HSE06 gives Ar2LuInF6 in Fm-3m a calculated bandgap energy of 7.77 eV.
r²SCAN+U+rVV10 predicts that monoclinic MgCoWCl7 in C2/m has a cell volume per atom of 22.7 Å³/atom.